Simulation summary

crystal  space group  system  theory  remark  closest O···O contact [Å]  d_min(O–Si) [Å]  d_min(O–Mo) [Å]  closest Si···Si contact [Å]  d_min(Si–Mo) [Å]  closest Mo···Mo contact [Å]
trimolybdenum silicide  Pm-3n, No. 223  randomly placed interstitial O atoms, 6.2 per 100 lattice sites  GGA-PBEsol  the interstitials may not be on their most stable site; not fully relaxed  2.35  1.68  2.00  3.59  2.48  2.27